Task: estimate the r2SCAN+rVV10 result for dichlorobis(cyclopentadienyl)hafnium adsorbed on a full inhibitor layer of aniline (bound by aniline → C6H6N* + ½ H2; 2.7 per nm²), less one molecule per cell, on bare W(110) (1.48 nm² cell).
Answer: d(C_ads–W_surf), shortest 2.18 angstrom, z(Hf, precursor) − z(top heavy atom, undisturbed layer) 1.9 angstrom and net Bader charge of the adsorbed molecule -1.29 e